DFT results

- Pd5SnGe [P4/mmm]: DFT (r2SCAN) lattice constant a 4.020 Å, lattice constant c 6.993 Å, density 10.63 g/cm³, mean distance to the nearest neighbour 2.598 Å
- Al3Mo2Cu [P4/mmm]: HISS elastic constant C33 280.5 GPa, elastic constant C44 62.25 GPa, Poisson's ratio (Hill average) 0.307, longitudinal speed of sound in a polycrystal 6.083 km/s, transverse speed of sound in a polycrystal 3.208 km/s, elastic Debye temperature 435.2 K